When Si: silicon with 3 As added and 4 Si removed, in charge state +1, structure d410b8 is calculated with PBEsol, the energy from the start is -0.68 eV.
When Rh2O3(II)-type In<sub>2</sub>O<sub>3</sub> is calculated with DFT-r2SCAN, the density is 7.47 g/cm³, the energy above competing phases is 39 meV/atom and the cohesive energy is 4.48 eV/atom. When In2O3 (Ia-3) is measured, the cohesive energy is 4.49 eV per atom. When In2O3 (cubic, Ia-3) is measured, the density is 7.18 g/cm³ (298 K).
We ran DFT-r2SCAN on tetragonal Y<sub>2</sub>Th<sub>2</sub>Ni<sub>8</sub>H (P-4m2) (no spin) and found that its density is 8.95 g/cm³, its cohesive energy is 4.93 eV/atom and its states at Fermi level is 0.647 per eV per atom.
We ran r²SCAN+rVV10 on hexagonal La<sub>2</sub>I<sub>3</sub>Br<sub>3</sub> (P-6) and found that its volume is 34.7 Å³ per atom.
We ran r²SCAN+rVV10 on the (101) surface of NP-LaPtSn and found that its surface energy is 1.08 J/m².
When the (11-20) surface of Sc<sub>2</sub>SnC MAX phase is calculated with DFT-r2SCAN, the surface energy is 1.54 J/m².
We ran DFT-r2SCAN on cubic BaI<sub>2</sub> (Fm-3m) and found that its density is 4.51 g/cm³, its energy above competing phases is 10 meV/atom and its cohesive energy is 3.60 eV/atom. In experiments on BaI2 (Pnma), the cohesive energy is 244.8 kcal/mol (298 K). In experiments on BaI2 (orthorhombic, Pnma), the density is 5.236 g/cm³.
We ran DFT-r2SCAN on ThCo2GaGe (I4mm) and found that its volume is 17.0 Å³ per atom.